Computed values

According to DFT-HSE06, ordered AgAl0.75In0.25Se2 in C2, #5 has a ΔH_mix relative to AgInSe2 (I-42d) and AgAlSe2 (I-42d) of 3.799 meV atom⁻¹.